| compound | space group | case | functional | result |
|---|---|---|---|---|
| AcOH | R-3m | - | RS-DDH | theoretical smallest direct gap 5.373 eV |
| Cd3Hg5O8 | P1 | at 4 GPa | r2SCAN+D3(BJ) | longest distance from Cd to its first shell of neighbours 2.417 Å; change in volume -4.084 % |
| MgTi3Fe4 | R-3m | - | WC | theoretical band gap 0.00 eV |
| CuAl3In2Se8 | P-4 | - | r²SCAN | formation energy -0.82 eV per atom |